Simulation summary

PET-OMat-S+D3(BJ) (machine-learned potential) predicts that Y2InVO7 [Cm] has a lowest optical phonon at the zone centre (negative if imaginary) of 86.33 cm⁻¹. vdW-DF-C09 predicts that trigonal SiTe2 [P-3m1] has a lowest optical phonon at the zone centre (negative if imaginary) of 83.21 cm⁻¹.